Computed values

compound  symmetry  system  theory  remark  substitution energy [eV]
Hg3ZnSTe3  R3m  Li substituting for Zn, 1 in 4  DFT (r2SCAN)  -  -0.42
LaRh6Si3Sb  P-6m2  germanium incorporated on the silicon sublattice (Ge(Si)), 1 out of 9  hybrid DFT (HSE06)  -  0.44
Mg2VI6  P-1  bromine incorporated on the iodine sublattice (Br(I)) (next to 3 Mg), 1 out of 24  r2SCAN+D3(BJ)-ATM  -  -0.58
HfZr3CN3  P4mm  lead incorporated on the zirconium sublattice (Pb(Zr)) (next to 6 N), 1 out of 12  DFT (PBEsol)  -  6.98
VWSi4  P4/mmm  germanium incorporated on the silicon sublattice (Ge(Si)) (next to 5 Si, 1 V and 4 W), 1 out of 16  DFT (r2SCAN)  -  0.73
rock-salt niobium monocarbide  Fm-3m  bismuth incorporated on the niobium sublattice (Bi(Nb)), 1 out of 16  optB88-vdW  doubtful: it includes the strain energy of another functional's geometry  6.94
WAlO4  C2/m  Ge substituting for Al, 1 in 6  DFT (r2SCAN)  -  4.50
BiSb3Se4Te2  P1  phosphorus incorporated on the antimony sublattice (P(Sb)) (site 2 of 3), 1 out of 9  rVV10  -  0.79
GaAl3Sb4  P3m1  cadmium incorporated on the gallium sublattice (Cd(Ga)), 1 out of 4  LAK  doubtful: it includes the strain energy of another functional's geometry  0.78
thallium molybdate (Tl2MoO4)  C2  tungsten incorporated on the molybdenum sublattice (W(Mo)), 1 out of 4  AM05  doubtful: it includes the strain energy of another functional's geometry  -0.03
Mg2AgGaTe4  I-42m  aluminum incorporated on the gallium sublattice (Al(Ga)), 1 out of 4  DFT-LDA  doubtful: it includes the strain energy of another functional's geometry  -0.41
NiCu2Al  P4/mmm  mercury incorporated on the aluminum sublattice (Hg(Al)), 1 out of 8  OFR2  doubtful: it includes the strain energy of another functional's geometry  1.81
HfZrNbN3  P-6m2  W substituting for Hf, 1 in 8  MACE-MPA-0 (machine-learned potential)  -  3.56
MgRh2  Fd-3m  platinum incorporated on the rhodium sublattice (Pt(Rh)), 1 out of 16  WC  doubtful: it includes the strain energy of another functional's geometry  -0.62
MgLa2Si2  P4/mbm  calcium incorporated on the lanthanum sublattice (Ca(La)), 1 out of 12  PET-OMat-S (machine-learned potential)  -  0.66
CuAu-I-type PtMn  -  chromium incorporated on the platinum sublattice (Cr(Pt)), 1 out of 16  DFT (PBEsol)  -  1.51